Simulation summary

When Ba3PbS2O10 (Cm) is calculated with PBE, the average distance from Pb to its 3 nearest neighbors is 2.315 angstrom and the average distance from Ba to its 3 nearest neighbors is 2.642 angstrom.

We ran r2SCAN on Ba4Sn3PbS8 (P1) and found that its average distance from Pb to its 3 nearest neighbors is 2.731 angstrom.